DFT results

r2SCAN-L gives Al substituting for Ge (9-fold site) in Sc3Pd2Ge4 in C2/m (1 in 12) (remark: doubtful: it includes the strain energy of another functional's geometry) a substitution energy E_sub of 0.15 eV.

LDA gives a Sn atom occupying an As lattice site (site 2 of 2) in Ca8As5S in I-4 (1 in 10) (remark: doubtful: it includes the strain energy of another functional's geometry) a substitution energy E_sub of 1.68 eV.